compound; space group; method; result; observed
CeRu2Si2; I4/mmm; r2SCAN; "ρ_calc 7.72 g/cm³; formation energy ΔE_cp relative to the most competing phases -171 meV atom⁻¹; energy of cohesion 6.12 eV atom⁻¹; electronic density of states at the Fermi level N(E_F) 0.64 per eV per atom"; -
AgSrF4; I4/mcm; r2SCAN; "ρ_calc 4.89 g/cm³; formation energy ΔE_cp relative to the most competing phases -10 meV atom⁻¹; energy of cohesion 4.16 eV atom⁻¹"; -
Mn3Os; P4/mmm; r2SCAN; "ρ_calc 10.65 g/cm³; energy of cohesion 4.53 eV atom⁻¹; electronic density of states at the Fermi level N(E_F) 0.58 per eV per atom"; -
PbCO3; R3m; r2SCAN+rVV10; "ρ_calc 6.95 g/cm³; formation energy ΔE_cp relative to the most competing phases 11 meV atom⁻¹; energy of cohesion 5.39 eV atom⁻¹"; "PbCO3 (Pnma): cohesive energy 2358.3 kJ/mol (298.15 K, atomisation enthalpy at 298 K); PbCO3 (cerussite, Pnma): density 6.57 g/cm³"
K2BiRuO6; R-3; r2SCAN; "ρ_calc 5.11 g/cm³; energy of cohesion 4.05 eV atom⁻¹"; -
ThSiAs; P4/nmm; r2SCAN+rVV10; "ρ_calc 7.95 g/cm³; energy of cohesion 5.55 eV atom⁻¹; electronic density of states at the Fermi level N(E_F) 0.543 per eV per atom"; -
Y4NiMn3O12; P-1; r2SCAN+U; "ρ_calc 5.77 g/cm³; formation energy ΔE_cp relative to the most competing phases 5 meV atom⁻¹"; -
Mn3TiO6; R3; r2SCAN+U; "ρ_calc 4.84 g/cm³; formation energy ΔE_cp relative to the most competing phases 30 meV atom⁻¹"; -
LaPtSi; P-6m2; r2SCAN; "ρ_calc 8.93 g/cm³; formation energy ΔE_cp relative to the most competing phases 33 meV atom⁻¹; energy of cohesion 5.98 eV atom⁻¹; electronic density of states at the Fermi level N(E_F) 0.65 per eV per atom"; -
RbAgNi2F6; R32; r2SCAN; "ρ_calc 5.53 g/cm³; formation energy ΔE_cp relative to the most competing phases 16 meV atom⁻¹; energy of cohesion 4.03 eV atom⁻¹"; -
Li7Sn; Pm-3; r2SCAN; "ρ_calc 1.80 g/cm³; energy of cohesion 1.96 eV atom⁻¹; electronic density of states at the Fermi level N(E_F) 0.41 per eV per atom"; -
K2Nb3Tc3Se6; P-6; r2SCAN; "ρ_calc 5.63 g/cm³; energy of cohesion 4.87 eV atom⁻¹"; -
GdPd7Si; F-43m; PBE; "ρ_calc 10.08 g/cm³; formation energy ΔE_cp relative to the most competing phases 121 meV atom⁻¹; energy of cohesion 4.33 eV atom⁻¹; electronic density of states at the Fermi level N(E_F) 0.48 per eV per atom"; -
KCrVO6; P2_1; r2SCAN+rVV10; "ρ_calc 3.24 g/cm³; energy of cohesion 5.18 eV atom⁻¹"; -
ReOs3B; P6_3mc; r2SCAN; "ρ_calc 20.12 g/cm³; formation energy ΔE_cp relative to the most competing phases 71 meV atom⁻¹; energy of cohesion 7.72 eV atom⁻¹; electronic density of states at the Fermi level N(E_F) 0.48 per eV per atom"; -
YScSeS; P6_3mc; PBE; "ρ_calc 4.88 g/cm³; formation energy ΔE_cp relative to the most competing phases -30 meV atom⁻¹; energy of cohesion 5.36 eV atom⁻¹; electronic density of states at the Fermi level N(E_F) 0.32 per eV per atom"; -